r²SCAN+rVV10 gives Ga2TeS2 in I41md a mean atomic volume of 25 Å3/atom.

r2SCAN predicts that tetragonal CuInSe₄Sn in I4̄ has a mean atomic volume of 27 Å3/atom.